At the PET-MAD-S 1.6 (machine-learned potential) level, the (100) surface of B2NP [Pmn21] (12.9 Å film) shows a surface formation energy of 0.08 J m⁻².
At the DFT-LDA level, the (0 1 0) surface plane of RuPSe [P21/c, No. 14] (11.8 Å thick layer) (remark: doubtful: it includes the strain energy of another functional's geometry) shows a surface formation energy of 1.51 J m⁻².
At the DFT-LDA level, the (110) surface of RuNi4Al5 [P4/m] (13.6 Å film) (remark: doubtful: it includes the strain energy of another functional's geometry) shows a surface formation energy of 2.59 J m⁻².
According to HSE, the (11-20) surface plane of CaScB4 [P6/mmm, No. 191] (6.3 Å thick layer) (remark: doubtful: it includes the strain energy of another functional's geometry) has a surface formation energy of 2.20 J m⁻².
According to PET-OMat-S (machine-learned potential), the (0 1 0) surface plane of ScTa2Ru [Immm, No. 71] (6.7 Å thick layer) has a surface formation energy of 2.10 J m⁻².
According to GGA-PBEsol, the (1 0 0) surface plane of zircon-type HoVO4 (3.6 Å thick layer) (remark: doubtful: the cells may be in different spin or electronic states, so their differences needn't come from the stated change) has a surface formation energy of 0.58 J m⁻².
At the AM05 level, the (0001) surface plane of Cu3Zn [P63/mmc, No. 194] (8.4 Å thick layer) (remark: doubtful: it includes the strain energy of another functional's geometry) shows a surface formation energy of 1.88 J m⁻².
According to MACE-MPA-0 (machine-learned potential), the (0 1 0) surface plane of Zr2CoSi2 [C2/m, No. 12] (7.7 Å thick layer) has a surface formation energy of 2.22 J m⁻².
At the r²SCAN level, the (0 1 0) surface plane of ordered Cd0.25Zn0.75S [Cm, No. 8] (7.7 Å thick layer) shows a surface formation energy of 0.44 J m⁻².
At the optB86b-vdW+SOC level, the (10-10) surface of TiFeP [P-62m] (5.1 Å film) (remark: doubtful: it includes the strain energy of another functional's geometry) shows a surface formation energy of 2.90 J m⁻².
According to HSE, the (0 1 0) surface plane of Ag3Al5 [Cm, No. 8] (7.3 Å thick layer) (remark: doubtful: it includes the strain energy of another functional's geometry) has a surface formation energy of 0.98 J m⁻².
At the HSE level, the (10-10) surface plane of KRhTe2 [P-3m1, No. 164] (17.7 Å thick layer) (remark: doubtful: it includes the strain energy of another functional's geometry) shows a surface formation energy of 0.40 J m⁻².
According to r²SCAN, the (1 0 0) surface plane of Ba2InO3F [P4/nmm, No. 129] (4.2 Å thick layer) has a surface formation energy of 0.75 J m⁻².
At the PET-OMAD-S (machine-learned potential) level, the (11-20) surface of ScZrN2 [R-3m] (11.2 Å film) shows a surface formation energy of 2.97 J m⁻².
At the GGA-PBEsol level, the (1 1 0) surface plane of Hf5MnFe4 [P4/mmm, No. 123] (6.6 Å thick layer) shows a surface formation energy of 2.50 J m⁻².
At the SevenNet-0 (machine-learned potential) level, the (0 1 0) surface plane of FePt3Ga [C2/c, No. 15] (14.5 Å thick layer) shows a surface formation energy of 1.38 J m⁻².
According to HSE, the (100) surface of Ba6Au2Al [Fmmm] (11.4 Å film) (remark: doubtful: it includes the strain energy of another functional's geometry) has a surface formation energy of 0.36 J m⁻².
According to r²SCAN, the (11-20) surface plane of Mn6CN2 [P-31m, No. 162] (9.4 Å thick layer) (remark: doubtful) has a surface formation energy of 1.83 J m⁻².
According to GGA-PBEsol, the (1 0 0) surface plane of orthorhombic GdNiO3 (8.2 Å thick layer) has a surface formation energy of 1.30 J m⁻².
According to MACE-MPA-0 (machine-learned potential), the (0 1 0) surface plane of HfZr2TiN2 [Amm2, No. 38] (11.4 Å thick layer) has a surface formation energy of 1.99 J m⁻².
According to TM, the (010) surface of CaZnAs [C2/m] (4.2 Å film) (remark: doubtful: it includes the strain energy of another functional's geometry) has a surface formation energy of 0.81 J m⁻².
According to PET-OMAD-S (machine-learned potential), the (11-20) surface of InAlNSb [P3m1] (3.9 Å film) has a surface formation energy of 0.23 J m⁻².
At the DFT-LDA level, the (001) surface of Ti3Cu2Al4 [C2/m] (13.5 Å film) (remark: doubtful: it includes the strain energy of another functional's geometry) shows a surface formation energy of 1.86 J m⁻².
At the r²SCAN level, the (1 1 0) surface plane of VNiGe [Pnma, No. 62] (4.6 Å thick layer) shows a surface formation energy of 1.78 J m⁻².